Simulation summary

[PBEsol on r2SCAN+rVV10 geometries] free-standing cubic (P-43m) HfO2(111) slab with 5 cation layers, at +1.5% biaxial strain, bare, held to its symmetry (remark: not checked against measurements): energy of the bulk counterpart under the same strain above the strain-free bulk P21/c phase = 167.8 meV per cation
[PBEsol on r2SCAN+rVV10 geometries] slab model of the antipolar orthorhombic Pbca ZrO2 (010) surface (free-standing, 6 cation layers), orientation referred to a 10.1 Å × 5.3 Å × 5.1 Å cell, in-plane strain εxx = εyy = +3%, uncovered faces (remark: not checked against measurements): energy of the bulk counterpart under the same strain above the strain-free bulk P21/c phase = 124.3 meV per cation
[r2SCAN on r2SCAN+rVV10 geometries] a free-standing (100) film of 6 cation layers cut from antipolar orthorhombic (Pbca) Hf0.5Zr0.5O2, indexed on a 10.0 × 5.2 × 5.1 Å cell, Hf and Zr in alternate planes, at -3% biaxial strain, bare (remark: not checked against measurements): energy of the bulk counterpart under the same strain above the strain-free bulk P21/c phase = 136.5 meV per cation